DFT results

With GGA-PBEsol, we obtain for La4Ga2SiGe5 (C2) a cell volume per atom of 23 Å³/atom.
With PET-OMAD-S (machine-learned potential), we obtain for RhAl (R-3m) a cell volume per atom of 13 Å³/atom.
Calculations on YScAu2Ge2 (P3m1) (ε_biax = +1.6% in the (0001) plane) with HSE yield a cell volume per atom of 20 Å³/atom.
With GGA-PBEsol, we obtain for vacancy-ordered double perovskite Rb2SnBr6 (Fm-3m) (ε_biax = +2.25% in the (001) plane) a cell volume per atom of 34 Å³/atom.